Simulation summary

Compound & Space group & Method & Result \\
\hline
ScKS2 & P-3m1 & r2SCAN meta-GGA & lowest optical-branch frequency at the BZ center (negative for an imaginary mode) 98.96 cm⁻¹; ε_∞ (isotropic average) 5.046; directionally averaged long-wavelength refractive index 2.246; optical birefringence (extraordinary minus ordinary) -0.351 \\
RbAgI2O6 & Pm & r2SCAN meta-GGA & lowest optical-branch frequency at the BZ center (negative for an imaginary mode) -51.15 cm⁻¹; ε_∞ (isotropic average) 3.589; directionally averaged long-wavelength refractive index 1.895 \\
Sr2Ca2Zn2P2BiSb & Cm & r2SCAN meta-GGA & lowest optical-branch frequency at the BZ center (negative for an imaginary mode) 40.85 cm⁻¹ \\
NbK3S4 & I-43m & PET-OMAD-S (machine-learned potential) & lowest optical-branch frequency at the BZ center (negative for an imaginary mode) 51.46 cm⁻¹ \\